First-principles data

p(2×2)-O/Ir(111) (0.25 ML, fcc hollow), surface Ir atom (bonded to O and 9 Ir, and to Cl of the adsorbate; 1.0 Å below the adsorbate-free surface's top heavy atom) beside reacted MoCl5 (split into Cl4Mo (on Ir and O) and Cl (on Ir)), adsorbate coverage of 0.98 per nm²; r²SCAN on r²SCAN+rVV10 geometries (remark: other products may be lower); initial-state Bader charge of Ir (no core hole) 0.36 e; final-state Bader charge of Ir, including the core-hole charge 0.18 e
GaAs (space group F-43m), interstitial O at the Ga core of the 30° Shockley partial, Burgers vector 1/6⟨112⟩, line along ⟨110⟩, glide plane (111), core structure: glide set, with its core atoms paired along the line, one defect per 16.0 Å of line; HSE06 on r²SCAN geometries (remark: the same calculation in r2SCAN missed its lab check in Si); binding energy to the dislocation in charge state 0 (positive = attractive) 1.40 eV
a-GaZnO (Ga:Zn = 5:1), O atom (bonded to 3 Ga; 3.66 Å from the defect) at an O vacancy holding two H (charge 0; as two H on metals; the missing O was bonded to 3 Ga; nearest metals Ga at 1.7 Å, Ga at 1.9 Å, Ga at 2.1 Å, Zn at 2.9 Å and Ga at 3.0 Å); LAK on r²SCAN geometries (remark: such values missed their lab check; a learned potential made the glass); ¹⁷O quadrupolar coupling constant C_Q 4.51 MHz
zinc blende InP, S_{P}–N_{P} center, charge +1, atom: In with 1 N at 2.22 Å, 2 P at 2.56 Å and 1 S at 2.70 Å, 2.2 Å from the defect; HSE06 ΔSCF on r²SCAN geometries (remark: such values missed their lab check, which had only other elements; one k-point can split like atoms by about 0.3 eV); In 3d BE shift vs. pristine crystal 0.74 eV
(010)-oriented YF3 surface, reaction Y* + 3 F* + 3 HBr(g) → Y vacancy + YBr3(g) + 3 HF(g) at a top Y atom (originally bonded to 8 F), cell area 1.66 nm²; ωB97M-V//r²SCAN+rVV10 (remark: r2SCAN+rVV10 missed its lab check on which materials etch); overall ΔE per removed atom 6.65 eV
m-phase HfO2(001) on an amorphous SiO2 layer, O atom (bonded to 4 Hf at 2.18 to 2.23 Å; 3.1 Å from the defect's centre; 2.6 Å into the monoclinic HfO2 from the interface) at an O vacancy (charge 0; 0.8 Å into the monoclinic HfO2 from the interface) in a stack; r²SCAN ΔSCF on HSE06 geometries (remark: atoms' shifts narrowly missed their lab check; one small model of the interface); O 1s chemical shift relative to the same atom in the absence of the defect 0.02 eV
gaseous BMe2(dmp), name: (3-dimethylaminopropyl)dimethylborane; PBE0-D3(BJ)//ωB97X-D3(BJ) (remark: not checked against measurements); vertical ionization potential 8.83 eV; adiabatic ionisation energy 7.66 eV
ordered Hf0.5Zr0.5O2 (space group Pc), V_{O}–Mg_{Hf} center, polar orthorhombic phase, Hf and Zr in alternate (001) planes, charge +1, spin 1/2, on the O site with 2 Hf and 1 Zr at a mean 2.11 Å, about C1 symmetry, nucleus: Hf with 7 O at 2.03 to 2.28 Å, 3.16 Å from the atom with the most spin; HSE06 hybrid DFT (remark: this charge is never the stable one; the isotropic part lacks core polarization); ¹⁷⁷Hf isotropic hyperfine parameter a_iso -1.31 MHz; axial part (A∥ − A_iso)/2 of the ¹⁷⁷Hf hyperfine tensor 0.12 MHz